{"compound": "triclinic Cd2ZnHg3S5Te", "space_group": "P1", "method": "HSE06", "formation energy referenced to the P3 phases of Cd2Zn4S5Te and Cd2Hg4S5Te [meV per atom]": -0.245}